First-principles data

* HfO2 in Pca2_1, #29, defect pair of a substitutional F impurity at the O site and a substitutional Sc impurity at the Hf site, ground-state configuration in each charge state: DFT-HSE06 (remark: not checked against measurements) minimum principal component of the elastic dipole tensor, charge state -2, Fermi level at the valence band maximum (positive for expansion) -0.1 eV, intermediate principal double-force moment of the defect (elastic dipole, positive = expansive), charge -2, Fermi level at the top of the valence band 4.7 eV, most positive principal value of the elastic dipole tensor for charge state -2, Fermi level pinned at the VBM (positive for an expansive defect) 17.5 eV
* 4H-SiC in P6_3mc, #186, defect pair of a substitutional P impurity at the Si site and a substitutional vanadium impurity at the Si site, ground-state configuration in each charge state: DFT-r2SCAN (remark: not checked against measurements) minimum principal component of the elastic dipole tensor, charge state +1, Fermi level at the valence band maximum (positive for expansion) -4.1 eV, intermediate principal double-force moment of the defect (elastic dipole, positive = expansive), charge +1, Fermi level at the top of the valence band 2.9 eV, most positive principal value of the elastic dipole tensor for charge state +1, Fermi level pinned at the VBM (positive for an expansive defect) 6.7 eV